Calculated properties

1. Ca2CoPtN [P4/mmm, No. 123]: WC (remark: doubtful: it includes the strain energy of another functional's geometry) formation energy -0.69 eV per atom
2. η-AuSn4 [Ccce, No. 68]: MS-PBEl formation energy -0.12 eV per atom [measured: AuSn4 (η, Aea2): formation enthalpy -38.7 kJ/mol (273 K)]
3. HfPdAgAl [F-43m, No. 216]: MS-PBEl formation energy -0.56 eV per atom
4. Rh5Co [P-3m1, No. 164]: HSE06 (remark: doubtful: it includes the strain energy of another functional's geometry) formation energy -0.03 eV per atom
5. AlAgF6 [R-3]: SevenNet-l3i5 (machine-learned potential) formation energy -2.25 eV per atom
6. Ba2SrPbS4 [P2/m]: r2SCAN formation energy -1.99 eV per atom
7. Au3Sn4 [R-3m, No. 166]: optB88-vdW formation energy -0.02 eV per atom
8. Pb2HfNbO6 [I4mm, No. 107]: PBEsol formation energy -2.28 eV per atom